Computed values

Formula, Space group, Method, Color coordinate L*, CIE a*, CIELAB b*, Colour coordinate C* (CIELAB)
GaNi2Y2, #65, DFT (r2SCAN), 79, 2, 4, 4
Al7Pd4Mg3, #12, DFT (r2SCAN), 86, 1, 2, 2
AgY5Te4, #87, r²SCAN+rVV10, 64, 8, 11, 14
Cu4ZrY2Si4, #71, DFT (r2SCAN), 76, -2, -1, 2
LaIr2Sn2, I4/mmm, DFT (r2SCAN), 74, -4, -1, 4
AuPt12Hf3, #123, DFT (r2SCAN), 82, -1, 2, 2
CuPd14Sc, #123, DFT (r2SCAN), 84, 2, 6, 6
AuCu6Ge2, #71, DFT (r2SCAN), 82, 0.00, 3, 3